First-principles data

We ran r²SCAN on Na2Lu4Si8PN17 [Cm] and found that its theoretical VBM–CBM gap is 2.86 eV.
When AgMgAlS3 [C222_1] is calculated with HSE06, the theoretical VBM–CBM gap is 2.83 eV.